Compound & Space group & Case & Method & Result \\
\hline
chalcopyrite BeCN2 & I-42d & - & DFT (r2SCAN) & average volume per atom 6.1 Å³ per atom \\
YbPtGe & Pnma & (101) surface & r²SCAN+rVV10 & WF 3.22 eV \\
O-bridged dimer of Br-terminated Si (left) and F-terminated Si(O) (right) & - & - & VASP (PBE, half hole) & ΔBE(O 1s) -0.78 eV; Si(2p) core-electron binding energy shift at the left atom 1.60 eV \\
Ga$_{3}$Ni$_{2}$ & P$\bar{3}$m1 & - & PET-OMat, on slabs that it relaxed and DFT didn't & area-weighted surface energy ⟨γ⟩ from the Wulff construction (MLIP-relaxed slabs, no DFT relaxation) 1.23 J m-2; Wulff area fraction of the predominant crystal form, from slabs optimized solely with a machine-learned interatomic potential 37 %; flatness of the Wulff construction from ML-relaxed slabs without DFT relaxation 1; elongation of the equilibrium crystal habit, based on surface slabs optimised with a machine-learned potential alone 1.12; Wulff shape sphericity from slabs relaxed only with a machine-learned potential 0.94 \\
Ra2Pt & Fm-3m & - & r²SCAN+rVV10 & theoretical density 8.93 g cm⁻³; energy above the lowest-energy combination of other phases 59 meV atom⁻¹; atomization energy per atom 3.69 eV atom⁻¹; N(E$_{F}$) 0.49 per eV per atom \\
AcGaGe$_{3}$Rh$_{6}$ & P$\bar{6}$m2 & - & DFT (r2SCAN) & net magnetization 0.00 μB per atom \\
Na2LaPt2 & P-3m1 & - & r²SCAN+rVV10 & theoretical density 7.79 g cm⁻³; energy above the lowest-energy combination of other phases 200 meV atom⁻¹; atomization energy per atom 4.24 eV atom⁻¹; N(E$_{F}$) 0.68 per eV per atom \\
L12 Pt$_{3}$Sc & Pm$\bar{3}$m & - & DFT (PBE) & calculated band gap 0.00 eV \\